Calculated properties

Q: What does r2SCAN+rVV10 give for C7H6Cl3NO (space group P2_12_12_1)?
A: The average atomic basin volume of carbon from Bader analysis is 9.5 Å3, the average atomic basin volume of hydrogen from Bader analysis is 6.4 Å3, the average atomic basin volume of oxygen from Bader analysis is 17.0 Å3, the average atomic basin volume of nitrogen from Bader analysis is 11.2 Å3 and the average atomic basin volume of chlorine from Bader analysis is 28.2 Å3.

Task: estimate the r2SCAN result for Au1 Ca1 Mg1 (space group P4/nmm).
Answer: calculated E_g 0.00 eV

Task: estimate the r2SCAN result for NaCd2GaF8 (space group Cmmm).
Answer: electron effective mass along the c axis 0.49 m₀, electron mass parallel to the b-axis 0.50 m₀ and m_e* along a 0.54 m₀

Task: estimate the r2SCAN shifted to the HSE06 gap result for Cu1 O6 Pt1 W1 (space group Pc).
Answer: calculated absorption onset relative to the band gap 0.08 eV, energy at which direct absorption first reaches 10 per micrometre 2.55 eV, direct optical absorption coefficient α at λ = 589 nm 0.00 per μm and ideal solar cell efficiency for a 0.5 μm thick absorber with direct absorption only 14.7 %

Q: What does r2SCAN give for TaW2Si6 (space group C222)?
A: The reflectance at 450 nm is 51 %, the reflectance at 550 nm is 52 %, the reflectance at 633 nm is 52 % and the reflectance at 650 nm is 51 %.

Q: What does r2SCAN give for Bi1 C1 Ca1 Y2 (space group P4/mmm)?
A: The shear modulus μ is 52.6 GPa, the Young's modulus is 126 GPa, the Poisson's ratio ν is 0.20, the ρ is 6.04 g/cm3, the B is 68.1 GPa and the universal anisotropic index is 0.17.

Task: estimate the r2SCAN+rVV10 result for Se4 Ta2 Te2 V1 (space group P3m1).
Answer: site-resolved magnetic moment (V) 1.16 μ_B

Task: estimate the r2SCAN result for C3 Mo4 Ni3 Sc2 (space group C2/c).
Answer: Sc 3d PDOS per atom integrated over occupied states 1.8, mean energy of the filled scandium 3d states measured from the Fermi level -2.56 eV, Mo 4d PDOS per atom integrated over occupied states 5.2, mean energy of the filled molybdenum 4d states measured from the Fermi level -3.51 eV, Ni 3d PDOS per atom integrated over occupied states 8.7 and mean energy of the filled nickel 3d states measured from the Fermi level -2.09 eV

Q: What does r2SCAN+rVV10 give for Cs2 Hg1 Te2 Tl2 (space group C2/m)?
A: The hull distance is 100 meV atom⁻¹, the cohesive energy per atom is 2.35 eV atom⁻¹, the ρ is 6.37 g/cm3 and the formation energy with SOC is -0.610 eV atom⁻¹.

Task: estimate the r2SCAN result for MgPd14Bi (space group P4/mmm).
Answer: absorptive part ε_2 of the interband dielectric function averaged from 800 to 2500 nm 56

Q: What does r2SCAN+U give for Fe1 O10 Se4 (space group Pnc2)?
A: The V_zz at the Fe nucleus is -3.19 ×10²¹ V/m² and the asymmetry parameter η of the Fe EFG tensor is 0.49.

Task: estimate the r2SCAN result for V3MnPd12 (space group P4/mmm).
Answer: E_form -0.30 eV atom⁻¹

Task: estimate the r2SCAN+rVV10 shifted to the HSE06 gap result for GdFe(CN)6·4H2O (space group Cmcm).
Answer: energy at which direct absorption first reaches 1 per micrometre 3.04 eV, calculated absorption onset relative to the band gap 0.26 eV, energy at which direct absorption first reaches 10 per micrometre 4.54 eV, direct optical absorption coefficient α at λ = 589 nm 0.00 per μm and ideal solar cell efficiency for a 0.5 μm thick absorber with direct absorption only 1.9 %

Task: estimate the r2SCAN+U+rVV10 result for Rb4MnBr6 (space group R-3c).
Answer: average spin moment per Mn atom including induced moments 5 μ_B

Q: What does r2SCAN+rVV10 give for C24H20N4O4 (space group P-1)?
A: The bulk modulus B_0 is 17 GPa.

Task: estimate the r2SCAN result for Au1 Ca3 Sr1 (space group P2_1/m).
Answer: Au 5d PDOS per atom integrated over occupied states 9.9 and mean energy of the filled gold 5d states measured from the Fermi level -4.96 eV

Task: estimate the r2SCAN result for In2 Li3 Mg3 (space group R3m).
Answer: ħω_p 4.98 eV, RMS Fermi velocity 9.50 ×10⁵ m/s, ρλ 19.4 ×10⁻¹⁶ Ω m², minimum plasma frequency 4.93 eV, maximum Drude plasma frequency 5.01 eV and resistivity–mean free path product along the best axis 19.0 ×10⁻¹⁶ Ω m²

Task: estimate the r2SCAN result for Cu2 Pd3 Zn4 (space group C2/m).
Answer: real relative permittivity (n² − k²) at 633 nm -12 and imaginary part of the relative permittivity at 633 nm 8.5

Q: What does r2SCAN give for Ag3 Cu1 S2 (space group P1)?
A: The mean Bader charge on silver atoms is 0.36 e, the mean Bader charge on copper atoms is 0.39 e and the mean Bader charge on sulfur atoms is -0.73 e.

Q: What does r2SCAN give for CuSbOSe (space group Aem2)?
A: The mean Bader charge on copper atoms is 0.39 e, the mean Bader charge on antimony atoms is 1.70 e, the mean Bader charge on oxygen atoms is -1.29 e and the mean Bader charge on selenium atoms is -0.81 e.

Q: What does r2SCAN give for Hf3 Ni12 Sn1 (space group P4/mmm)?
A: The average atomic basin volume of hafnium from Bader analysis is 11.9 Å3, the average atomic basin volume of nickel from Bader analysis is 12.5 Å3 and the average atomic basin volume of tin from Bader analysis is 14.9 Å3.

Q: What does r2SCAN shifted to the HSE06 gap give for B10 Ca5 O30 Sn4 Ti1 (space group P-1)?
A: The refractive index at 589 nm in a direction 29° from the b axis is 1.71, the refractive index n for 589 nm light polarised nearly normal to the b–c plane is 1.80 and the principal index of refraction at λ = 589 nm with vibration direction 36° from c is 1.80.

Q: What does r2SCAN give for Mn1 Nb1 Ni9 V1 (space group R3m)?
A: The Ni 3d PDOS per atom integrated over occupied states is 8.8 and the mean energy of the filled nickel 3d states measured from the Fermi level is -2.30 eV.

Task: estimate the r2SCAN+U+rVV10 result for Mn(SO4)2 (space group C2/m).
Answer: conduction-band effective mass at 31° from [101] 9.5 m₀, conduction-band effective mass at 7° from [10−1] 16 m₀ and electron mass parallel to the b-axis 40 m₀

Q: What does r2SCAN+U+rVV10 give for Cl6 Mn1 Sr1 Tl1 (space group P-3)?
A: The calculated minimum vertical gap between the valence and conduction bands is 1.17 eV and the calculated band gap in the presence of spin-orbit coupling is 1.09 eV.

Task: estimate the r2SCAN with spin–orbit coupling result for Cs5IBr4 (space group I4/mmm).
Answer: spin splitting of the valence band 0.00 meV, spin-splitting parameter α of the valence band 0.00 eV Å, spin-orbit-induced spin splitting in the conduction band 0.00 meV and spin-splitting strength α in the conduction band 0.00 eV Å

Q: What does r2SCAN give for Cd1 Mn1 S2 (space group P3m1)?
A: The calculated E_g is 2.06 eV.
Experiment gives Mn0.5Cd0.5S (alloy) an optical gap of 2.24 eV (powder, direct-gap plot, (αhν)^2, diffuse reflectance Tauc plot).

Q: What does r2SCAN give for Fe1 Hf4 Pd1 (space group P4/mcc)?
A: The Hf 5d PDOS per atom integrated over occupied states is 3.0, the mean energy of the filled hafnium 5d states measured from the Fermi level is -1.72 eV, the Fe 3d PDOS per atom integrated over occupied states is 6.9, the mean energy of the filled iron 3d states measured from the Fermi level is -1.87 eV, the Pd 4d PDOS per atom integrated over occupied states is 9.2 and the mean energy of the filled palladium 4d states measured from the Fermi level is -4.04 eV.

Q: What does r2SCAN+rVV10 give for Bi3 Br1 Sr5 (space group P6_3/mcm)?
A: The E_form is -1.41 eV atom⁻¹.

Q: What does r2SCAN give for Ag2 Al2 In1 (space group P4/mbm)?
A: The volume-normalised absorption cross-section of a small spherical particle in water over 400–700 nm is 7.2 μm²/μm³ and the volume-normalised absorption cross-section of a small spherical particle in water over 700–1350 nm is 1.9 μm²/μm³.

Task: estimate the r2SCAN result for Ca1 Pd9 Sr2 (space group R-3m).
Answer: unscreened plasma energy of the conduction electrons 2.98 eV, minimum unscreened plasma energy over polarizations 2.29 eV, lowest plasmon excitation energy 8.91 eV, LSPR quality factor −ε′/ε″ (λ = 633 nm) 0.27, solar absorptance of an opaque sample 40 % and VLT (10 nm film) 28 %

Task: estimate the r2SCAN with spin–orbit coupling result for Mn1 S1 (space group Amm2).
Answer: MAE/V 0.19 MJ/m³ and anisotropy energy E_ani 0.050 meV per magnetic atom